Simulation summary

crystal, case, theory, remark, Ga 1s BE shift (initial state only) vs. mean Ga BE of the defect-free film [eV], "Ga 1s binding energy shift without final-state effects, relative to the same atom in the absence of the defect [eV]"
amorphous GaZnO_x (Ga/Zn = 2/1), "Ga atom (bonded to 4 O; 3.97 Å from the defect) at interstitial H (charge -1; as H on metal; nearest metals Zn at 1.7 Å, Ga at 1.7 Å, Ga at 3.2 Å, Ga at 3.3 Å and Ga at 3.4 Å)", r2SCAN meta-GGA, "not checked against measurements; a learned potential made the glass; usually not the lowest form at this charge; includes a lasting rearrangement of the glass; without the cell's charged background, about 0.2 eV higher per unit of positive charge; with the core hole its sign may differ", 0.25, 0.12
amorphous InGaO_x (In/Ga = 1/2), "Ga atom (bonded to 5 O; to 4 O without the defect; 2.66 Å from the defect) at interstitial H (charge +1; as a hydroxyl; nearest metals Ga at 2.3 Å, In at 2.6 Å, In at 2.6 Å, Ga at 2.7 Å and Ga at 2.7 Å)", r2SCAN meta-GGA, "not checked against measurements; a learned potential made the glass; without the cell's charged background, about 0.2 eV higher per unit of positive charge; with the core hole its sign may differ", 0.45, 0.15